Mg$_2$SiS$_4$ (space group P$\bar{3}$m1, No. 164), +2% [11$\bar{2}$0] uniaxial strain, lateral dimensions fixed / r2SCAN / CBM effective mass: 0.33 m_e